YAu4Zn3 (R-3m), Sc substituting for Y, 1 in 4 by DFT-LDA → DOS within ~0.4 eV of E_F 0.371 states/eV per atom
MoCuO4-III, Ge at the O position (next to 2 Cu and 1 Mo), sublattice concentration 1/16 by GGA-PBEsol (remark: not the ground state) → DOS within ~0.4 eV of E_F 0.206 states/eV per atom, net spin magnetization integrated over the cell 0.000 μ_B, largest atomic spin magnetic moment 0.000 μ_B
C14 WBe2 by rSCAN → DOS within ~0.4 eV of E_F 0.223 states/eV per atom
TaZr3Hf3N8 (R-3m) by r2SCAN meta-GGA → DOS within ~0.4 eV of E_F 0.277 states/eV per atom
Zn2PtCo (Fm-3m), Cu at the Zn position, sublattice concentration 1/16 by GGA-PBEsol → DOS within ~0.4 eV of E_F 0.788 states/eV per atom
In3Rh2La2 (C2/m), Ga at the In position (next to 2 In, 6 La and 4 Rh), 8.33% Ga substitution by optB88-vdW → DOS within ~0.4 eV of E_F 0.678 states/eV per atom
Na3Pt10Si5 (R32), Au substituting for Pt (site 1 of 3), 1 in 20 by HISS → DOS within ~0.4 eV of E_F 0.215 states/eV per atom
Al8CaSr3 (Cm) by r²SCAN+SOC → DOS within ~0.4 eV of E_F 0.462 states/eV per atom
GaPtV (I4mm), neutral missing Ga atom, 27-atom host supercell by HSE06 hybrid DFT → DOS within ~0.4 eV of E_F 0.297 states/eV per atom
Pd6Sr2BSi (R-3m), La at the Sr position, sublattice concentration 1/8 by HSE06 hybrid DFT → DOS within ~0.4 eV of E_F 0.331 states/eV per atom
D03 AlFe3, Pd at the Al position, sublattice concentration 1/8 by GGA-PBEsol → DOS within ~0.4 eV of E_F 1.014 states/eV per atom, spin polarization around the Fermi energy -29.00 %, net spin magnetization integrated over the cell 48.91 μ_B, largest atomic spin magnetic moment 2.347 μ_B
Hf5Sb3 (Fmmm) by v2-sregTM → DOS within ~0.4 eV of E_F 0.465 states/eV per atom